DFT results

Within r²SCAN, tetragonal CrCo4Al5 (space group #123) is found to have a modulus of rigidity of 111 GPa, a Young modulus of 267 GPa, a Poisson ratio of 0.20, a D_calc of 5.82 g/cm³, a bulk modulus of elasticity of 147 GPa and a universal elastic anisotropy index of 0.86. tetragonal CaLaBi (space group #139) was studied in r2SCAN+rVV10, where its modulus of rigidity equals 27.6 GPa, its Young modulus equals 66.8 GPa, its Poisson ratio equals 0.21, its D_calc equals 6.56 g/cm³, its bulk modulus of elasticity equals 37.5 GPa and its universal elastic anisotropy index equals 0.14. Within r²SCAN, Zn3(AsO4)2 (space group P21/c) is found to have a modulus of rigidity of 35.8 GPa, a Young modulus of 96.2 GPa, a Poisson ratio of 0.34, a D_calc of 4.93 g/cm³, a bulk modulus of elasticity of 101 GPa and a universal elastic anisotropy index of 0.46. Measurements on Zn3(AsO4)2 (phase not stated) find a density of 4.913 g/cm³ (288 K). orthorhombic SrLaAgS3 (space group #62) was studied in r2SCAN+rVV10, where its modulus of rigidity equals 27.0 GPa, its Young modulus equals 69.1 GPa, its Poisson ratio equals 0.28, its D_calc equals 4.85 g/cm³, its bulk modulus of elasticity equals 50.6 GPa and its universal elastic anisotropy index equals 0.48. Within r²SCAN, orthorhombic Y6Ir5Cu (space group #71) is found to have a modulus of rigidity of 47.0 GPa, a Young modulus of 126 GPa, a Poisson ratio of 0.34, a D_calc of 10.8 g/cm³, a bulk modulus of elasticity of 127 GPa and a universal elastic anisotropy index of 0.13. Within r²SCAN, cubic Ca6NbO8 (space group #225) is found to have a modulus of rigidity of 71.7 GPa, a Young modulus of 177 GPa, a Poisson ratio of 0.23, a D_calc of 3.58 g/cm³, a bulk modulus of elasticity of 110 GPa and a universal elastic anisotropy index of 0.01. Within r²SCAN, LiInNb3Cl9 (space group P-1) is found to have a modulus of rigidity of 11.4 GPa, a Young modulus of 29.1 GPa, a Poisson ratio of 0.28, a D_calc of 3.65 g/cm³, a bulk modulus of elasticity of 21.2 GPa and a universal elastic anisotropy index of 0.84. Within r²SCAN, monoclinic Sr2Pt2Sn (space group #15) is found to have a modulus of rigidity of 31.6 GPa, a Young modulus of 82.6 GPa, a Poisson ratio of 0.31, a D_calc of 9.06 g/cm³, a bulk modulus of elasticity of 70.5 GPa and a universal elastic anisotropy index of 0.18. monoclinic Ca2Rh2ZnSn3 (space group #8) was studied in r²SCAN, where its modulus of rigidity equals 34.1 GPa, its Young modulus equals 88.1 GPa, its Poisson ratio equals 0.29, its D_calc equals 6.86 g/cm³, its bulk modulus of elasticity equals 67.4 GPa and its universal elastic anisotropy index equals 0.97. monoclinic TiPd3Zn (space group #15) was studied in r²SCAN, where its modulus of rigidity equals 52.2 GPa, its Young modulus equals 142 GPa, its Poisson ratio equals 0.36, its D_calc equals 9.80 g/cm³, its bulk modulus of elasticity equals 172 GPa and its universal elastic anisotropy index equals 2.1. Within r²SCAN, rhombohedral RbLaO2 (space group #166) is found to have a modulus of rigidity of 36.8 GPa, a Young modulus of 94.2 GPa, a Poisson ratio of 0.28, a D_calc of 5.38 g/cm³, a bulk modulus of elasticity of 69.0 GPa and a universal elastic anisotropy index of 0.74. Within r²SCAN, Sr2Pd3P3 (space group Immm) is found to have a modulus of rigidity of 48.5 GPa, a Young modulus of 125 GPa, a Poisson ratio of 0.29, a D_calc of 6.37 g/cm³, a bulk modulus of elasticity of 98.4 GPa and a universal elastic anisotropy index of 0.09. Ni6InAs (space group P4/mmm) was studied in r²SCAN, where its modulus of rigidity equals 74.2 GPa, its Young modulus equals 197 GPa, its Poisson ratio equals 0.33, its D_calc equals 9.49 g/cm³, its bulk modulus of elasticity equals 191 GPa and its universal elastic anisotropy index equals 0.56. Within r²SCAN, cubic TiRuIrGa (space group #216) is found to have a modulus of rigidity of 134 GPa, a Young modulus of 342 GPa, a Poisson ratio of 0.27, a D_calc of 12.2 g/cm³, a bulk modulus of elasticity of 249 GPa and a universal elastic anisotropy index of 0.01. rhombohedral Sc2Ni3Si (space group #166) was studied in r²SCAN, where its modulus of rigidity equals 86.5 GPa, its Young modulus equals 219 GPa, its Poisson ratio equals 0.27, its D_calc equals 5.97 g/cm³, its bulk modulus of elasticity equals 157 GPa and its universal elastic anisotropy index equals 0.24. Within r²SCAN, tetragonal MgRh4ZnAl2 (space group #123) is found to have a modulus of rigidity of 103 GPa, a Young modulus of 262 GPa, a Poisson ratio of 0.27, a D_calc of 8.55 g/cm³, a bulk modulus of elasticity of 189 GPa and a universal elastic anisotropy index of 0.02. Within r²SCAN, hexagonal Zr5Sn3Ge (space group #193) is found to have a modulus of rigidity of 77.3 GPa, a Young modulus of 190 GPa, a Poisson ratio of 0.23, a D_calc of 7.60 g/cm³, a bulk modulus of elasticity of 116 GPa and a universal elastic anisotropy index of 0.01. triclinic AgRhF6 (space group #2) was studied in r²SCAN, where its modulus of rigidity equals 13.9 GPa, its Young modulus equals 35.9 GPa, its Poisson ratio equals 0.30, its D_calc equals 4.98 g/cm³, its bulk modulus of elasticity equals 27.7 GPa and its universal elastic anisotropy index equals 4.1. tetragonal Pd6CuSn2 (space group #136) was studied in r²SCAN, where its modulus of rigidity equals 40.9 GPa, its Young modulus equals 113 GPa, its Poisson ratio equals 0.39, its D_calc equals 11.1 g/cm³, its bulk modulus of elasticity equals 164 GPa and its universal elastic anisotropy index equals 1.0. Sr2FeO3 (space group Immm) was studied in r2SCAN+U, where its modulus of rigidity equals 58.0 GPa, its Young modulus equals 147 GPa, its Poisson ratio equals 0.27, its D_calc equals 5.15 g/cm³, its bulk modulus of elasticity equals 101 GPa and its universal elastic anisotropy index equals 0.42. Y4AgAl3 (space group P4/mmm) was studied in r²SCAN, where its modulus of rigidity equals 31.8 GPa, its Young modulus equals 82.3 GPa, its Poisson ratio equals 0.30, its D_calc equals 4.79 g/cm³, its bulk modulus of elasticity equals 67.0 GPa and its universal elastic anisotropy index equals 4.0. SrPtZn4 (space group P-6m2) was studied in r²SCAN, where its modulus of rigidity equals 27.8 GPa, its Young modulus equals 74.8 GPa, its Poisson ratio equals 0.35, its D_calc equals 8.23 g/cm³, its bulk modulus of elasticity equals 79.3 GPa and its universal elastic anisotropy index equals 0.38. Within r²SCAN, monoclinic Ti2V2N3 (space group #12) is found to have a modulus of rigidity of 121 GPa, a Young modulus of 310 GPa, a Poisson ratio of 0.28, a D_calc of 5.60 g/cm³, a bulk modulus of elasticity of 228 GPa and a universal elastic anisotropy index of 1.1. Within r²SCAN, monoclinic LaNiAl (space group #12) is found to have a modulus of rigidity of 33.7 GPa, a Young modulus of 86.8 GPa, a Poisson ratio of 0.29, a D_calc of 5.95 g/cm³, a bulk modulus of elasticity of 66.7 GPa and a universal elastic anisotropy index of 2.9.